Computed values

[DFT-PBEsol] Ba2Zn (Amm2): density of states within about 0.2 eV of the Fermi energy = 0.916 states/eV per atom, average v_F = 3.123 10⁵ m/s, Hill shear modulus = 7.54 GPa, isotropic Young's modulus in the Voigt–Reuss–Hill (VRH) scheme = 19.47 GPa, directionally averaged bare plasma frequency = 2.457 eV, mean ρ_0 × λ over crystal directions = 29.23 10⁻¹⁶ Ω m²
[GAM] tetragonal YPt2NiB (#123): density of states within about 0.2 eV of the Fermi energy = 0.645 states/eV per atom
[PBEsol+U+SOC] trigonal SrMn2P2 (#164), in the CaMn2P2 lattice: density of states within about 0.2 eV of the Fermi energy = 0.692 states/eV per atom, maximum site-projected spin moment = 1.609 Bohr magnetons, max. abs. orbital moment on a single atom = 0.008 Bohr magnetons
[r2SCAN-L] orthorhombic YZn2AlSi (#44): density of states within about 0.2 eV of the Fermi energy = 0.336 states/eV per atom
[rVV10] monoclinic Sr2CuI6 (#12): density of states within about 0.2 eV of the Fermi energy = 0.648 states/eV per atom, spin polarisation of the electronic states near the Fermi level = -15.42 %, maximum site-projected spin moment = 0.255 Bohr magnetons
[PBEsol+SOC] tetragonal V4MoAl (#123): density of states within about 0.2 eV of the Fermi energy = 0.821 states/eV per atom
[N12-SX] cubic La2InGa (#225): density of states within about 0.2 eV of the Fermi energy = 0.323 states/eV per atom, average v_F = 5.530 10⁵ m/s
[DFT-HSE06] Ca3AlN3 (P4/mmm), +2% uniaxial strain along [001]: density of states within about 0.2 eV of the Fermi energy = 0.132 states/eV per atom, ΔE vs. the undeformed cell = 2.448 meV atom⁻¹, uniaxial stress σ (positive in tension) = 2.371 GPa